- thermal ALD of Rh on Rh(100) using CpRh(C2H4)2 followed by O2, doses: 10 Pa for 2 s then 100 Pa for 10 s, with 5 s purges: a mean-field microkinetic model on optB88-vdW//rev-vdW-DF2 (worse than guessing on published processes) (remark: this model missed its lab check; the precursor already loosens a ligand as it lands; the model has no sink for the precursor's carbon, so any that stays limits growth; no sign that the precursor is stable; saturation is unsure, as dense layers rebuild the surface) upper temperature limit of the ALD window (scanned from 50 to 400 °C) 400 °C
- thermal atomic layer deposition of Ru on Ru(10-11) using RuCp2 and O3, doses: 10 Pa for 2 s then 100 Pa for 10 s, with 5 s purges: a mean-field microkinetic model on optB88-vdW//rev-vdW-DF2 (worse than guessing on published processes) (remark: this model missed its lab check; the model has no sink for the precursor's carbon, so any that stays limits growth; no sign that the precursor is stable; saturation is unsure, as dense layers rebuild the surface; the window has gaps) upper temperature limit of the ALD window (scanned from 50 to 400 °C) 400 °C